| Compound | Case | Method | Remark | Optical effective mass of the electrons [m_e] | Unscreened plasma energy [eV] |
|---|---|---|---|---|---|
| InGaZnO4 (R3m) with As on 11.1% of the Zn sites (1.4×10²¹ cm⁻³) | crystal with Ga and Zn in separate layers, periodic array of neutral dopants, at the undoped r2SCAN lattice, site symmetry 1, no spin-orbit coupling | HSE06 on r2SCAN geometries | this method missed its lab check; another form is close in energy, and other methods may prefer it | 0.470 | 2.00 |
| HfS2:Br (space group P-3m1) with Br substituting 5.56% of S, [Br_S] = 1.7×10²¹ cm⁻³ | bulk layered material, ordered neutral dopants, lattice constants fixed at pristine r2SCAN+rVV10 values, SOC neglected | r2SCAN on r2SCAN+rVV10 geometries | the same calculation in HSE06 missed its lab check | 0.759 | 1.73 |
| MgZnO2:In (space group Pmc2₁) with In substituting 12.5% of Zn, [In_Zn] = 2.6×10²¹ cm⁻³ | non-SOC calculation, ordered alloy host at its undoped r2SCAN lattice constants, periodic neutral impurity array | HSE06 on r2SCAN geometries | this method missed its lab check | 0.563 | 2.55 |